Simulation summary

According to DFT (r2SCAN), a (11-20)-oriented surface of AuInSc [P-6m2] (film thickness 9.3 Å) has a surface energy γ of 1.2 J/m2.
According to PET-OMAD-S+D3(BJ) (machine-learned potential), the (11-20) surface of NaLiBe2As2 [P-3m1] (9.5 Å film) has a surface energy γ of 0.9 J/m2.
According to r2SCAN+SOC, a (001)-oriented surface of Mo8TaTi3 [Immm] (film thickness 9.5 Å) (remark: doubtful: it includes the strain energy of another functional's geometry) has a surface energy γ of 3.8 J/m2.
According to DFT-PBEsol, a (100)-oriented surface of CCaPRu2 [Cmcm] (film thickness 3.8 Å) has a surface energy γ of 1.7 J/m2.